DFT results

β-Si3N4(0001) (OH: 6.0 nm⁻², NH: 6.0 nm⁻²), etch step (*N)2(*NH)SiF + HF(g) → (*N)(*NH)SiF2 + *NH (HF breaking the Si-N back bond (to *N)), simulation box with 1.50 nm² in-plane area by r²SCAN+rVV10 (remark: not checked against measurements; the surface is metastable, as it has a lower form) => pre-reaction adsorption energy (negative = favorable) -0.63 eV
CH3OH* → CH3O* + H* on Ir(111) precovered with 3.9 CO/nm², slab area 1.03 × 10⁻¹⁴ cm² per cell by r²SCAN+rVV10//rev-vdW-DF2 (remark: the same calculation in rev-vdW-DF2 missed its lab check on clean surfaces' barriers) => activation energy from the adsorbed reactant 0.78 eV, reverse reaction barrier with respect to separately adsorbed products 0.52 eV, transition-state destabilization relative to the clean surface, both energies referenced to the gas (positive = less stable) 0.10 eV
Cl-terminated m-HfO2(-111) (9.2 Cl nm⁻²), ligand transfer Cl* + Ga(CH3)3 → CH3* + GaCl(CH3)2, which hands CH3 to a top Hf atom (originally bonded to 4 O and 3 Cl), periodic surface cell, 1.31 nm² in area by r²SCAN+rVV10 (remark: not checked against measurements; a far lower form of the product probably exists; includes the strain of a crowded layer) => energy of the separated products relative to the separated reactants 0.53 eV, reaction energy from the separated reactants to the adsorbed products, before desorption -0.15 eV, energy change on desorption of the gaseous product 0.68 eV
one additional O atom incorporated in an amorphous TiB2 matrix, single model, transition state limiting the easiest long-range path, neighbours B (1.45 Å), Ti (1.95 Å), Ti (2.06 Å), Ti (2.43 Å), ZPE not included by RPBE on rescaled r²SCAN geometries (remark: not checked against measurements; the glass itself settled at a site, which makes this unsure; the glass itself settled at a saddle, which makes this unsure; a most stable site has a host atom moved to another place, and a lower one may have been missed; an unconverged hop may be higher; a lower path may have been missed; for H in metallic glasses such barriers are mostly above the measured ones; a learned potential made the glass) => activation barrier for diffusion 4.37 eV
Cd1 Te1 in F-43m, #216, isotropic in-plane tensile strain, (100) orientation, out-of-plane lattice spacing optimized by RPBE => in-plane Cauchy stress (σ_1 + σ_2)/2 under 0.8% biaxial strain 0.28 GPa, in-plane Cauchy stress (σ_1 + σ_2)/2 under 2% biaxial strain 0.69 GPa, in-plane Cauchy stress (σ_1 + σ_2)/2 under 4% biaxial strain 1.30 GPa, in-plane Cauchy stress (σ_1 + σ_2)/2 under 6% biaxial strain 1.86 GPa, in-plane Cauchy stress (σ_1 + σ_2)/2 under 8% biaxial strain 2.38 GPa, in-plane Cauchy stress (σ_1 + σ_2)/2 under 10% biaxial strain 2.85 GPa
non-polar orthorhombic (Pbcn) HfO2 with Y on 12.5% of the cation sites and Mo on 6.25% of the cation sites, stress-free, one quasi-random Hf26Y4Mo2O64 cell by DFT (PBEsol) (remark: not checked against measurements) => energy relative to the polar o-phase (Pca2_1) 54.3 meV per formula unit
gaseous NbF5(py)⁺, doublet, cation of: pentafluoro(pyridine)niobium by ωB97X-D3(BJ) => Hirshfeld α−β population summed over the C5H5N ligand 0.99
B4C in Cm, interstitial Ag by HSE06 hybrid DFT (remark: a lower state may be missing; the guest may have taken a host atom's site; this method missed its lab check) => lowest stable defect charge state -3 e
P substituting for Cu at the coincidence interface of Al-terminated θ-CuAl2(001) with Ti(0001), one solute atom per 1.08 nm², matched at 3:15 surface cells, rotated by 15°, Ti strained by 0.1% and -3.6% by RPBE (remark: the same calculation in r2SCAN missed its lab check; an idealized interface, with no sites tried inside the Ti; the partner has distorted; the interface was relaxed in a higher electronic state; the conductor would break within itself first; the fracture surfaces are metastable) => change in Griffith work of interfacial separation per solute atom (Rice-Wang, negative if embrittling), solute on the titanium fracture surface -0.34 eV
hydroxylated monoclinic ZrO2 (001) slab, 7.5 bridging OH per nm², 7.5 OH per nm² replaced by Br, periodic surface cell, 1.07 nm² in area by RPBE//r²SCAN+rVV10 => vacuum potential energy step change from the unmodified surface, relative to the deep-slab potential 0.98 eV
zincite (ZnO), defect pair of a Li interstitial and O-site N, charge +1, spin 1/2, about Cs symmetry, nucleus: N with 4 Zn at 1.96 to 2.18 Å, part of the defect and with the most spin by PBEsol on HSE06 geometries => a_iso(¹⁴N) 16.1 MHz, dipolar hyperfine coupling T of ¹⁴N (A∥ = A_iso + 2T) 23.9 MHz, ¹⁴N quadrupole coupling constant e²qQ/h 3.99 MHz, integrated spin magnetization in the atom's Voronoi volume 0.528 electrons
V_O defect in the interface region of a-La2O3 on a-SiO2, distance to interface 1 = 0.5 Å, in a-La2O3, nearest neighbors 2 × La, 1 × Si by HSE06 hybrid DFT (remark: one site in one model; not converged with the cell's size; this method missed its lab check; includes rebonding) => energy of the vertical +1 → 0 charge transition level measured from the valence band edge of amorphous La2O3 4.67 eV, Franck-Condon relaxation energy in charge state 0 after the vertical transition from +1 2.53 eV, energy of the vertical 0 → +1 charge transition level measured from the valence band edge of amorphous La2O3 0.35 eV, Franck-Condon relaxation energy in charge state +1 after the vertical transition from 0 1.80 eV, ΔQ = (Σ m_i ΔR_i²)^½ between charge states +1 and 0 16.7 amu^½ Å